Simulation summary

When Ru3OsB8 [Amm2, no. 38] is calculated with rev-vdW-DF2 (remark: doubtful: it includes the strain energy of another functional's geometry), the energy of formation is -0.24 eV/atom.
When ordered ZnS0.6Se0.2Te0.2 [Imm2, no. 44] is calculated with DFT-LDA, the energy of formation is -0.75 eV/atom.
We ran GGA-PBEsol on ordered Hf0.5Ti0.5Se2 [R-3m, no. 166] and found that its energy of formation is -0.90 eV/atom.
We ran vdW-DF-C09 on CuCo7 [C2/m, no. 12] (remark: doubtful: it includes the strain energy of another functional's geometry) and found that its energy of formation is 0.07 eV/atom.
We ran optB86b-vdW on CrFeNiCu [P4mm] and found that its energy of formation is 0.13 eV/atom.
We ran GGA-PBEsol on ordered CdS0.6Se0.2Te0.2 [Imm2, no. 44] and found that its energy of formation is -0.54 eV/atom.
When ordered In0.75Ga0.125Al0.125N [P3m1, no. 156] is calculated with GGA-PBE (remark: doubtful: it includes the strain energy of another functional's geometry), the energy of formation is -0.11 eV/atom.
When SnCu2Ag [P-6m2, no. 187] is calculated with GGA-PBEsol, the energy of formation is 0.17 eV/atom.
We ran GGA-PBE on InNi2Sb [P2_1, no. 4] and found that its energy of formation is -0.01 eV/atom.
We ran MACE-MPA-0 (machine-learned potential) on PbMgLi4O4 [C2/m, no. 12] and found that its energy of formation is -1.79 eV/atom.
We ran AM05 on CoTa2 [I4/mcm, no. 140] (remark: doubtful: it includes the strain energy of another functional's geometry) and found that its energy of formation is -0.27 eV/atom.
When Bi2SeTe2 [Cm, no. 8] is calculated with r²SCAN (remark: doubtful: it includes the strain energy of another functional's geometry), the energy of formation is -0.21 eV/atom. As measured, Bi2SeTe2 (R-3m) has a formation enthalpy of -112 kJ/mol, or -0.232 eV/atom.